r2SCAN+rVV10 predicts that ytterbium substituting for aluminum at the 180-degree domain wall on (11-20) in wurtzite AlN (armchair-oriented inversion boundary, net defect charge 0 e, 107 Å² of interface per defect) has a minimum Yb bond length at the lowest-energy domain-wall site of 2.13 angstrom, a Bader charge on Yb at the lowest-energy domain-wall site of 1.91 e, a shortest bond length of Yb in the energetically favoured domain of 2.13 angstrom and a Bader partial charge of the ytterbium atom in its preferred domain of 1.91 e.